We ran HSE06-D3(BJ) on the band of the antisymmetric Si-C stretch of CH3 bonded to Si (mixed with the motion of the slab's own bonds; rock of CH3 bonded to Si; 2 modes per cell) at the reacting site before the step O-SiMe3* + SiCl4 → O-SiCl3* + SiMe3Cl (earlier: SiMe3(NMe2) binds at O-H and loses NMe2 as HNMe2) on SiO2(101) (α-cristobalite, 4.9 single silanols/nm²) (A_cell = 1.6 nm²) (remark: not checked against measurements; less sure, as it couples to atoms that were held) and found that its infrared intensity I_⊥ (per cell, field perpendicular to the surface plane) is 0.1 km/mol.